Computed values

Q: What does DFT (r2SCAN) give for a neutral nitrogen interstitial in W2Ir3Zn (space group P4/mmm) (24-atom cell, from the pure elements)?
A: The defect formation energy is 0.91 eV.

Task: estimate the r2SCAN+rVV10 result for Zr3CoAl3Sn2 (space group P-62m).
Answer: total magnetic moment per atom 0.17 μ_B/atom

Q: What does PET-OMat-S (machine-learned potential) give for the (100) surface of In2Ga2AlN5 (space group C2) (11.1 Å film)?
A: The surface energy σ is 2.19 J m-2.

Task: estimate the TASK result for a cadmium-for-silicon substitution in CdI2-type SiS2 (space group P-3m1) (1 in 9).
Answer: calculated largest Eg near the Fermi energy 1.836 eV and calculated highest occupied to lowest unoccupied eigenvalue gap 0.000 eV

Task: estimate the HISS result for hexagonal CsVCl3 (space group P63/mmc) (remark: not the ground state).
Answer: calculated bandgap 4.51 eV

Task: estimate the HISS result for a silicon-for-carbon substitution (site 6 of 7) in Ta4Nb2VC7 (space group R3m) (4.76% Si).
Answer: DOS within ~0.4 eV of EF 0.271 states/eV per atom

Q: What does DFT (r2SCAN) give for Cd substituting for Zn in spinel ZnGa2O4 (space group Fd-3m) (1 in 8)?
A: The cell length a is 8.365 Å, the mean dopant-site bond length (CN = 4) is 2.113 Å and the atomic volume change ΔΩ/Ω0 is 1.324 %.

Task: estimate the MACE-MPA-0 (machine-learned potential) result for a neutral Mg-on-Zn antisite (site 3 of 4) in MgCdZn4S6 (space group P3m1) (36-atom cell, from the pure elements).
Answer: defect formation energy -1.21 eV

Task: estimate the HSEsol result for elpasolite Cs2NaBiF6 (space group Fm-3m).
Answer: calculated largest Eg near the Fermi energy 6.355 eV and calculated highest occupied to lowest unoccupied eigenvalue gap 6.355 eV

Task: estimate the HSE03 result for In substituting for Cd (site 4 of 4) in Cd2ZnS2Te (space group P3m1) (6.25% In).
Answer: calculated highest occupied to lowest unoccupied eigenvalue gap 0.000 eV

Task: estimate the DFT (PBEsol) result for the (100) surface of TiNi8 (space group I4/mmm) (7.4 Å film).
Answer: surface energy σ 2.87 J m-2

Q: What does MACE-MPA-0+D3(BJ) (machine-learned potential) give for BaScCuSe3 (space group Cmcm)?
A: The G_VRH is 31.81 GPa, the E_Hill is 79.61 GPa and the isotropic Poisson ratio (VRH) is 0.251.